DFT results

Fe on Ga's site with added H near the interface of Si3N4 on the polar faces of GaN, in the GaN, 3.2 Å away from interface 1 with Si3N4, gallium face (0001) by DFT-r2SCAN (remark: one site in one model; shallow levels aren't counted; its depth differs with its charge) → stable charge with the Fermi level at the VBM of GaN 1 e, stable charge with the Fermi level at the CBM of GaN 0.00 e